When Ni-site vanadium in intermetallic NiAl (space group Pm3̄m) is calculated with RPBE (remark: not checked against measurements), the formation energy relative to that of V's most stable site (extreme Ni-rich limit, where a native defect costs no energy) is 1.40 eV, the formation energy relative to that of V's most stable site (extreme Al-rich limit, where a native defect costs no energy) is 0.00 eV and the formation energy relative to that of V's most stable site (chemical potentials midway between their two extremes) is 0.50 eV.